transition-state theory on r2SCAN+rVV10 (no better than guessing on published processes) run on clean Mo(110) compared with amorphous TiO2 with an OH density of 4.1 nm⁻², initial uptake of MoCl5 after the inhibitor 3-hexyne (100 Pa; a full layer wherever it stays), precursor at 10 Pa (remark: this method missed its lab check on sticking probabilities; first steps on ideal surfaces, not a film's selectivity; one patch of a glass that a learned potential made; the limits are for a further step that takes 1 s or no time; this approach missed its lab check on selectivity; uptake on Mo(110) is rough; uptake on TiO2 is rough) finished: lower limit of log10 of the uptake rate on Mo(110) over that on TiO2 (400 °C) = -2.4, lower limit of log10 of the uptake rate on Mo(110) over that on TiO2 (550 °C) = -4.8, upper limit of log10 of the uptake rate on Mo(110) over that on TiO2 (400 °C) = 0.1, upper limit of log10 of the uptake rate on Mo(110) over that on TiO2 (550 °C) = 0.4